First-principles data

We ran GGA-PBEsol on In2AlSb2As [P3m1] and found that its bulk modulus B is 50 GPa.

When YSc4AlN6 [P4mm] (-1% biaxial strain in the (001) plane) is calculated with MACE-MPA-0 (machine-learned potential), the volume is 11.8 Å³/atom.

We ran GGA-PBE on a free-standing 2D crystal of GaInTe2 and found that its mean NN distance is 2.717 angstrom, its vertical distance between the top and bottom atoms is 5.324 angstrom, its lattice parameter along the a axis is 4.240 angstrom and its avg. NN distance at the Te site (3 neighbors) is 2.793 angstrom.

When MgTe [Fm-3m] (ε_[111] = -1%, uniaxial) is calculated with r²SCAN+D3(BJ)+SOC, the elastic strain energy is 0.692 meV atom⁻¹ and the uniaxial stress (+ tensile, − compressive) is -0.860 GPa.

When TaW2CuAl7 [Cm] is calculated with PET-OMAD-S (machine-learned potential) (remark: without LO-TO splitting), the ω_max(Γ) is 383 1/cm.

When BaC2Cl2N2S2Sn [Pm] (under biaxial strain of +0.8% in the (001) plane) is calculated with GGA-PBEsol, the lattice parameter along the a axis is 5.825 angstrom, the lattice parameter b is 4.376 angstrom, the cell length c is 8.528 angstrom, the density ρ is 3.439 g/cm^3, the mean NN distance is 1.903 angstrom and the smallest first-neighbour distance of tin is 2.592 angstrom.

When ReSe4Ti [P-6m2] (P = 0.5 GPa) is calculated with PBE+D3(BJ), the ΔV/V is -1.042 %.

When Y2Al3B3N8 [Pm] is calculated with DFT-LDA, the calculated energy band gap is 1.32 eV.

When As2NiO6 [P-31m] is calculated with PW91, the calculated energy band gap is 1.05 eV.

When BaBr6Cs2Pb [P4/mmm] is calculated with MACE-MPA-0+D3(BJ) (machine-learned potential), the volume is 45.5 Å³/atom.

When CoF6Hg2 [Pnnm] is calculated with r2SCAN meta-GGA, the magnetic moment per atom is 0.34 μB/atom.

We ran GGA-PBE on Co3Fe4Ni [Cmmm] (+1.5% uniaxial deformation along [010], cell otherwise fixed) and found that its electronic DOS in a window of about ±0.2 eV centered on the Fermi energy is 1.035 states/eV per atom, its spin polarisation near the Fermi level is -70.56 %, its maximum atom-resolved spin moment is 2.780 μB and its uniaxial stress (+ tensile, − compressive) is 3.192 GPa.

When GeSi3Ti2 [C2] (+1.5% shear, axes [100] and [010]) is calculated with DFT-LDA, the electronic DOS in a window of about ±0.2 eV centered on the Fermi energy is 0.382 states/eV per atom, the elastic strain energy is 1.167 meV atom⁻¹ and the shearing stress (τ) is 1.778 GPa.

We ran DFT-LDA on In2GaAlSb4 [Cm] (+1.5% biaxial strain in the (001) plane) (remark: doubtful: the gap is so narrow that the bands may be crossed or inverted) and found that its calculated energy band gap is 0.04 eV.

We ran GGA-PBE on HfNbSi2Ta2 [Amm2] (P = 6 GPa) and found that its calculated energy band gap is 0.00 eV.

When Al6CuNi [P-6m2] is calculated with PET-OMat-S (machine-learned potential), the volume is 15.2 Å³/atom.

We ran PET-OMat-S (machine-learned potential) on N5Ti3Zr2 [R-3m] (ε_[1-100] = -1%, uniaxial) and found that its elastic strain energy is 1.074 meV atom⁻¹ and its uniaxial stress (+ tensile, − compressive) is -3.209 GPa.

We ran rev-vdW-DF2 on Cd2SeSn2Te3 [Pmm2] and found that its density ρ is 6.631 g/cm^3, its mean NN distance is 2.995 angstrom, its lattice parameter along the a axis is 4.320 angstrom, its lattice parameter b is 12.34 angstrom, its cell length c is 4.340 angstrom and its avg. NN distance at the Cd site (3 neighbors) is 3.021 angstrom.

We ran HSE06 hybrid DFT on Ga5AlN6 [P3m1] and found that its calculated minimum vertical band gap is 3.478 eV.

When N4Nb2TiZr [R3m] is calculated with PET-OMat-S (machine-learned potential), the volume is 11.0 Å³/atom.

When MoSe4W [Pmmn] is calculated with PET-OMAD-S+D3(BJ) (machine-learned potential), the volume is 18.8 Å³/atom.

We ran DFT-LDA on CuNi [P-6m2] and found that its density ρ is 9.718 g/cm^3, its mean NN distance is 2.440 angstrom, its lattice parameter along the a axis is 2.440 angstrom, its cell length c is 4.052 angstrom and its avg. NN distance at the Cu site (12 neighbors) is 2.454 angstrom.

When SiSn3 [R3m] is calculated with TPSS, the volume is 31.8 Å³/atom.

We ran PET-OMat-S (machine-learned potential) on Cu3Ni3Si2 [Pmm2] and found that its volume is 11.3 Å³/atom.